rocksalt CdTe was studied in MS2 (remark: doubtful: it includes the strain energy of another functional's geometry), where its energy relative to wurtzite equals 128.5 meV atom⁻¹.